AsNaO5Ti (P2_1/c, #14) was studied in r²SCAN shifted to the HSE06 gap, where its refractive index at long wavelengths equals 1.91, its electronic permittivity equals 3.64, its refractive index at 589 nm equals 1.95, its birefringence at long wavelengths equals 0.209, its birefringence at 589 nm equals 0.234 and its Abbe number equals 28.

BiHNa2Sr (P4/mmm, #123) was studied in r²SCAN+rVV10 shifted to the HSE06 gap, where its refractive index at long wavelengths equals 2.84, its electronic permittivity equals 8.08, its refractive index at 589 nm equals 3.52, its birefringence at long wavelengths equals 0.190, its birefringence at 589 nm equals 0.040 and its onset of direct absorption at 1 per μm equals 1.76 eV.

S4TbTl2Y (P2/m, #10) was studied in r²SCAN+rVV10 shifted to the HSE06 gap, where its refractive index at long wavelengths equals 2.57, its electronic permittivity equals 6.61, its refractive index at 589 nm equals 2.75, its birefringence at long wavelengths equals 0.078, its birefringence at 589 nm equals 0.098 and its onset of direct absorption at 1 per μm equals 3.27 eV.

CuI6Zr (C2, #5) was studied in r²SCAN+rVV10 shifted to the HSE06 gap, where its refractive index at long wavelengths equals 2.60, its electronic permittivity equals 6.75, its refractive index at 589 nm equals 2.17, its birefringence at long wavelengths equals 0.251, its birefringence at 589 nm equals 0.201 and its onset of direct absorption at 1 per μm equals 1.08 eV.

C12H8Ca2O6 (P2_1/c, #14) was studied in r²SCAN+rVV10 shifted to the HSE06 gap, where its refractive index at long wavelengths equals 1.88, its electronic permittivity equals 3.52, its refractive index at 589 nm equals 1.96, its birefringence at long wavelengths equals 0.471, its birefringence at 589 nm equals 0.588 and its Abbe number equals 12.

Within r²SCAN+U shifted to the HSE06 gap, K2Ni(SO4)2·6H2O (P2_1/c, #14) is found to have a refractive index at long wavelengths of 1.51, an electronic permittivity of 2.28, a refractive index at 589 nm of 1.52, a birefringence at long wavelengths of 0.013, a birefringence at 589 nm of 0.013 and a Abbe number of 83. In experiments on K2Ni(SO4)2·6H2O (P21/c), the refractive index is 1.5153 (single crystal, at 434 nm, greatest principal value) and the size of the birefringence is 0.0215 (monoclinic Tutton's salt, single crystal, at 589 nm).

Within r²SCAN+U shifted to the HSE06 gap, Ba5Cr3O13 (P2_1, #4) is found to have a refractive index at long wavelengths of 2.03, an electronic permittivity of 4.11, a refractive index at 589 nm of 1.87, a birefringence at long wavelengths of 0.125, a birefringence at 589 nm of 0.302 and an onset of direct absorption at 1 per μm of 1.71 eV.

Within r²SCAN shifted to the HSE06 gap + spin-orbit coupling, Bi2Ca2Mg (Cmc2_1, #36) is found to have a refractive index at long wavelengths of 3.47, an electronic permittivity of 12.0, a refractive index at 589 nm of 4.28, a birefringence at long wavelengths of 0.101, a birefringence at 589 nm of 0.018 and an onset of direct absorption at 1 per μm of 0.86 eV.

barium magnesium fluoride (BaMgF4) (Cmc2_1, #36) was studied in r²SCAN shifted to the HSE06 gap, where its refractive index at long wavelengths equals 1.48, its electronic permittivity equals 2.19, its refractive index at 589 nm equals 1.49, its birefringence at long wavelengths equals 0.016, its birefringence at 589 nm equals 0.016 and its Abbe number equals 100. Measurements on it find a refractive index of 1.4674 (single crystal, greatest principal value).

CsNaO6V2 (C2/c, #15) was studied in r²SCAN shifted to the HSE06 gap, where its refractive index at long wavelengths equals 1.80, its electronic permittivity equals 3.23, its refractive index at 589 nm equals 1.85, its birefringence at long wavelengths equals 0.106, its birefringence at 589 nm equals 0.110 and its Abbe number equals 24.

Within r²SCAN shifted to the HSE06 gap, PmS3Sc (Pnma, #62) is found to have a refractive index at long wavelengths of 2.60, an electronic permittivity of 6.78, a refractive index at 589 nm of 2.80, a birefringence at long wavelengths of 0.068, a birefringence at 589 nm of 0.093 and a Abbe number of 10.

Within r²SCAN+U shifted to the HSE06 gap, h-dysprosium manganite is found to have a refractive index at long wavelengths of 2.08, an electronic permittivity of 4.34, a refractive index at 589 nm of 2.19, a birefringence at long wavelengths of 0.094, a birefringence at 589 nm of 0.053 and an onset of direct absorption at 1 per μm of 2.61 eV.

Within r²SCAN shifted to the HSE06 gap, Sr2(BO3)Br (P-3m1) is found to have a refractive index at long wavelengths of 1.71, an electronic permittivity of 2.93, a refractive index at 589 nm of 1.73, a birefringence at long wavelengths of 0.020, a birefringence at 589 nm of 0.022 and a Abbe number of 50.

Ba4BiBr2P (P2/m, #10) was studied in r²SCAN shifted to the HSE06 gap + spin-orbit coupling, where its refractive index at long wavelengths equals 2.52, its electronic permittivity equals 6.37, its refractive index at 589 nm equals 2.71, its birefringence at long wavelengths equals 0.079, its birefringence at 589 nm equals 0.204 and its onset of direct absorption at 1 per μm equals 1.09 eV.

Within r²SCAN+U shifted to the HSE06 gap, Na2Fe(SO4)2·2H2O (P2_1/c, #14) is found to have a refractive index at long wavelengths of 1.59, an electronic permittivity of 2.54, a refractive index at 589 nm of 1.61, a birefringence at long wavelengths of 0.029, a birefringence at 589 nm of 0.029 and a Abbe number of 69.

Within r²SCAN+rVV10 shifted to the HSE06 gap, B2Ba3S6 (C2/m, #12) is found to have a refractive index at long wavelengths of 2.15, an electronic permittivity of 4.62, a refractive index at 589 nm of 2.24, a birefringence at long wavelengths of 0.247, a birefringence at 589 nm of 0.287 and a Abbe number of 16.